Calculated properties

- HgCdMgTe3 (Imm2, orthorhombic), (010) facet, 6.9 Å film: HSE06@PBE calculated Eg^dir 2.025 eV
- ZnMg7S8 (Cmmm, orthorhombic), Ag-for-Mg substitution (site 1 of 4), 1 in 21: PBEsol net spin magnetisation per cell 0.999 μB, highest spin moment of any atom 0.211 μB
- In2Ga2AsPSb2 (Cm): PET-MAD-S 1.6 (machine-learned potential) shear modulus (VRH average) 26.97 GPa, VRH Young's modulus 69.04 GPa, highest phonon frequency at q = 0 for the cell used in the calculation 306.4 cm^-1, formation energy referenced to the Cm phases of InGaAsSb and InGaPSb 9.056 meV/atom, polycrystalline Poisson's ratio ν (Hill average) 0.280, Vickers hardness HV from an empirical formula 4.073 GPa
- MoNbS2Se2 (P3m1, trigonal): LAK (remark: doubtful) electronic density of states near the Fermi level (within about 0.4 eV) 0.365 states/eV per atom
- HfGeSi2O8 (I-4m2, tetragonal): PBEsol lattice parameter a 6.393 Å, lattice constant c 5.996 Å, mass density 5.898 g/cm^3, nearest-neighbor distance averaged over all atoms 1.707 Å, mean nearest-neighbour (NN) distance of silicon for a coordination number of 4 1.643 Å
- AlGaIn4N6 (Cm, monoclinic), (010) facet, 10.2 Å film: r2SCAN ionization potential 5.28 eV
- AlCu2Mo (P4/mmm, tetragonal), (110) facet, 5.9 Å film: LDA electronic density of states near the Fermi level (within about 0.2 eV) 0.684 states/eV per atom
- rock salt LiBr, (001) facet, 8.1 Å film: revPBE+D3(BJ) electron affinity χ 1.53 eV
- MoS2, neutral S vacancy defect in a sheet, under -2.4% of biaxial strain in its plane, 36-atom cell: HSE06 calculated widest band gap in the vicinity of the Fermi level 1.887 eV, calculated energy separation between the highest filled and lowest empty states 1.887 eV
- Ta2O5, (010) film, about 13 Å thick, with S for the outermost O: r2SCAN electronic density of states near the Fermi level (within about 0.2 eV) 0.530 states/eV per atom
- Al3GaTi3Zr (Pm, monoclinic): r2SCAN electronic density of states near the Fermi level (within about 0.4 eV) 0.739 states/eV per atom, formation energy referenced to the Pmmm phases of Ti4GaAl3 and Zr4GaAl3 21.79 meV/atom
- AlCd2AgTe4 (Pmm2, orthorhombic), Br-for-Te substitution (next to 1 Ag, 1 Al and 2 Cd), 1 in 16: r2SCAN electronic density of states near the Fermi level (within about 0.4 eV) 0.086 states/eV per atom
- Al2InP3 (Pmm2, orthorhombic), neutral P vacancy defect (site 4 of 4), 24-atom cell, from the pure elements: LAK (remark: doubtful: it includes the strain energy of another functional's geometry) formation enthalpy 5.12 eV
- Ti2Si3C5 (P3m1, trigonal), neutral C vacancy defect (site 2 of 5), 30-atom cell, from the pure elements: r2SCAN formation enthalpy 3.11 eV
- Si3Ge2Sn (P3m1, trigonal), (11-20) facet, 6.0 Å film, hydrogen-capped: r2SCAN (remark: doubtful: it includes the strain energy of another functional's geometry) E_surf with the bulk solid and H2 molecules as reference states 0.183 J m⁻²
- PbTa3 (Pm-3n, cubic), Nb-for-Ta substitution, 4.17% Nb: PBEsol lattice parameter a 5.309 Å, average bond length at the dopant site (14 nearest neighbors) 3.088 Å, per-atom volume change ΔV/V0 -0.021 %